DFT results

Au on C's site in C (space group Fd-3m) (charge -1, spin 1, about C3v symmetry, nucleus: C with 4 C at 1.48 to 1.57 Å, 2.55 Å from the atom with the most spin, mean of 3 alike) was studied in PBEsol on HSE06 geometries, where its ¹³C isotropic hyperfine parameter a_iso equals 4.76 MHz, its ¹³C anisotropic hyperfine parameter b (A∥ = a + 2b) equals 0.72 MHz and its net unpaired spin inside the atomic Voronoi polyhedron equals 0.015 electrons.